DFT results

monolayer antimonene contacted by Pb(111) by r2SCAN+rVV10 => work of adhesion W_adh for rigid separation 0.423 J m⁻², interlayer distance 3.21 Å, contact work function 3.90 eV, E_vac(with sheet) − E_vac(without sheet) 0.215 eV
monolayer ZrS₃ contacted by NbSe₂ by r2SCAN+rVV10 => work of adhesion W_adh for rigid separation 0.282 J m⁻², interlayer distance 3.35 Å, contact work function 5.78 eV, E_vac(with sheet) − E_vac(without sheet) -0.118 eV
monolayer Bi₂Te₃ contacted by Ti(112̄0) by r2SCAN+rVV10 (remark: the sheet didn't stay whole) => work of adhesion W_adh for rigid separation 4.53 J m⁻², interlayer distance 1.31 Å, contact work function 3.36 eV, E_vac(with sheet) − E_vac(without sheet) 1.18 eV
monolayer ZrNCl contacted by TaS₂ by r2SCAN+rVV10 => work of adhesion W_adh for rigid separation 0.242 J m⁻², interlayer distance 3.29 Å, contact work function 6.12 eV, E_vac(with sheet) − E_vac(without sheet) -0.119 eV
monolayer phosphorene contacted by NbSe₂ by r2SCAN+rVV10 => work of adhesion W_adh for rigid separation 0.324 J m⁻², interlayer distance 3.38 Å, contact work function 5.76 eV, E_vac(with sheet) − E_vac(without sheet) -0.499 eV
monolayer MoTe₂ contacted by TiSe₂ by r2SCAN+rVV10 => work of adhesion W_adh for rigid separation 0.331 J m⁻², interlayer distance 3.40 Å, contact work function 5.52 eV, E_vac(with sheet) − E_vac(without sheet) -0.444 eV
monolayer Sb₂Te₃ contacted by Ru(101̄1) by r2SCAN+rVV10 (remark: the sheet didn't stay whole) => work of adhesion W_adh for rigid separation 3.85 J m⁻², interlayer distance 1.94 Å, contact work function 5.07 eV, E_vac(with sheet) − E_vac(without sheet) -0.449 eV
monolayer PtTe2 on Y(0001) by r2SCAN+rVV10 (remark: the sheet didn't stay whole) => work of adhesion W_adh for rigid separation 1.92 J m⁻², interlayer distance 2.51 Å, contact work function 3.37 eV, E_vac(with sheet) − E_vac(without sheet) 1.24 eV
monolayer Sb₂Te₃ contacted by RuAl(110) by r2SCAN+rVV10 (remark: the sheet didn't stay whole) => work of adhesion W_adh for rigid separation 1.81 J m⁻², interlayer distance 2.40 Å, contact work function 4.83 eV, E_vac(with sheet) − E_vac(without sheet) -0.320 eV
monolayer InSe contacted by Au(111) by r2SCAN+rVV10 => work of adhesion W_adh for rigid separation 0.536 J m⁻², interlayer distance 2.80 Å, contact work function 5.20 eV, E_vac(with sheet) − E_vac(without sheet) -0.658 eV
monolayer MoTe₂ contacted by Ti₃C₂Cl₂ by r2SCAN+rVV10 => work of adhesion W_adh for rigid separation 0.263 J m⁻², interlayer distance 3.63 Å, contact work function 4.51 eV, E_vac(with sheet) − E_vac(without sheet) 0.0773 eV
monolayer Sb₂Te₃ contacted by Sc(0001) by r2SCAN+rVV10 (remark: the sheet didn't stay whole) => work of adhesion W_adh for rigid separation 4.06 J m⁻², interlayer distance 2.13 Å, contact work function 3.82 eV, E_vac(with sheet) − E_vac(without sheet) 0.633 eV
monolayer Sb₂Te₃ contacted by Ti(0001) by r2SCAN+rVV10 (remark: the sheet didn't stay whole) => work of adhesion W_adh for rigid separation 4.39 J m⁻², interlayer distance 2.14 Å, contact work function 4.61 eV, E_vac(with sheet) − E_vac(without sheet) -0.128 eV
monolayer Bi₂Te₃ contacted by MoSi₂(110) by r2SCAN+rVV10 => work of adhesion W_adh for rigid separation 1.25 J m⁻², interlayer distance 2.77 Å, contact work function 4.18 eV, E_vac(with sheet) − E_vac(without sheet) 0.172 eV
monolayer MoSi₂N₄ contacted by Sb(011̄2) by r2SCAN+rVV10 => work of adhesion W_adh for rigid separation 0.311 J m⁻², interlayer distance 3.54 Å, contact work function 4.24 eV, E_vac(with sheet) − E_vac(without sheet) -0.274 eV
monolayer MoSe₂ contacted by Re(101̄0) by r2SCAN+rVV10 => work of adhesion W_adh for rigid separation 1.50 J m⁻², interlayer distance 2.38 Å, contact work function 4.85 eV, E_vac(with sheet) − E_vac(without sheet) -0.361 eV
monolayer PdSe₂ contacted by IrO₂(110) by r2SCAN+rVV10 => work of adhesion W_adh for rigid separation 0.957 J m⁻², interlayer distance 1.74 Å, contact work function 6.04 eV, E_vac(with sheet) − E_vac(without sheet) -0.959 eV
monolayer GeS on Pt(111) by r2SCAN+rVV10 (remark: the sheet didn't stay whole) => work of adhesion W_adh for rigid separation 2.47 J m⁻², interlayer distance 2.08 Å, contact work function 5.85 eV, E_vac(with sheet) − E_vac(without sheet) -1.28 eV
monolayer WSe2 on NiSi2(111) by r2SCAN+rVV10 => work of adhesion W_adh for rigid separation 0.358 J m⁻², interlayer distance 3.22 Å, contact work function 4.64 eV, E_vac(with sheet) − E_vac(without sheet) -0.214 eV
monolayer SnSe contacted by TiS₂ by r2SCAN+rVV10 => work of adhesion W_adh for rigid separation 0.405 J m⁻², interlayer distance 3.06 Å, contact work function 5.91 eV, E_vac(with sheet) − E_vac(without sheet) -1.04 eV
monolayer WSe2 on Ti(11-20) by r2SCAN+rVV10 (remark: the sheet didn't stay whole) => work of adhesion W_adh for rigid separation 1.85 J m⁻², interlayer distance 2.31 Å, contact work function 3.28 eV, E_vac(with sheet) − E_vac(without sheet) 0.852 eV
monolayer WSSe (S side down) on NbSe2 by r2SCAN+rVV10 => work of adhesion W_adh for rigid separation 0.303 J m⁻², interlayer distance 3.34 Å, contact work function 5.75 eV, E_vac(with sheet) − E_vac(without sheet) -0.971 eV
monolayer BiOCl contacted by ZrC(100) by r2SCAN+rVV10 => work of adhesion W_adh for rigid separation 0.394 J m⁻², interlayer distance 3.01 Å, contact work function 4.16 eV, E_vac(with sheet) − E_vac(without sheet) 0.187 eV
monolayer MoSSe (Se side down) on HfN(100) by r2SCAN+rVV10 => work of adhesion W_adh for rigid separation 1.18 J m⁻², interlayer distance 2.93 Å, contact work function 2.24 eV, E_vac(with sheet) − E_vac(without sheet) 2.52 eV